HSE06-D3(BJ)//r2SCAN+rVV10 predicts that the reaction Al* + N2H4(g) → Al(N2H4)* at the added Al atom (originally bonded to 5 F) on α-AlF₃(011̄2) with one extra AlF₃ formula unit (periodic surface cell, 1.92 nm² in area) (remark: not checked against measurements; a state may be metastable) has a reaction energy for uptake of the ligand of -2.01 eV.